First-principles data

formula	space group	system	functional	remark	result
MgGa$_{2}$P$_{2}$	#194	-	DFT-PBE	-	D(E) averaged from about 0.2 eV below to about 0.2 eV above E$_{F}$ 0.062 states/eV per atom; Hill shear modulus 42.04 GPa; aggregate Young's modulus Y (VRH) 104.5 GPa; elastic constant C$_{11}$ 133.9 GPa; elastic constant C$_{12}$ 37.45 GPa; elastic constant C$_{13}$ 32.93 GPa
Ta$_{3}$TiSi$_{8}$	#21	+2.4% uniaxial strain along [010]	WC	-	computed energy band gap 0.0 eV
LaSbAl$_{2}$O$_{6}$	#155	-	CHGNet 0.3.0 (machine-learned potential)	without LO-TO splitting	top zone-centre optical mode 679 cm⁻¹
In$_{2}$Ga$_{2}$AlP$_{5}$	#21	-	DFT-HSE06	doubtful: it includes the strain energy of another functional's geometry	configurational energy (Imm2 ordering taken as zero) 0.310 meV atom⁻¹